| formula | space group | case | functional | calculated Kane parameter Ep for the transition across the lowest direct bandgap [eV] |
|---|---|---|---|---|
| Rb₂WNF₅ | I4mm | gap: HSE06, wavelength: 589, thickness: 500 | r2SCAN meta-GGA | 0.00 |
| Tl₂AgAsS₄ | I4̄2m | gap: HSE06, wavelength: 589, thickness: 500 | r2SCAN+rVV10 | 0.00 |
| Th3As4 | I-43d | gap: HSE06, wavelength: 589, thickness: 500 | r2SCAN meta-GGA | 0.32 |
| Rb₂NaLiTe₂ | P4̄m2 | gap: HSE06, wavelength: 589, thickness: 500 | r2SCAN+rVV10 | 5.05 |
| Cs₂LaIO₆ | Fm3̄m | gap: HSE06, wavelength: 589, thickness: 500 | r2SCAN+rVV10 | 0.00 |
| BaLuCuSe₃ | Cmcm | gap: HSE06, wavelength: 589, thickness: 500 | r2SCAN meta-GGA | 0.00 |
| LiBeN | P21/c | gap: HSE06, wavelength: 589, thickness: 500 | r2SCAN+rVV10 | 0.00 |
| CaTa2O6 | Pmc21 | gap: HSE06, wavelength: 589, thickness: 500 | r2SCAN meta-GGA | 0.00 |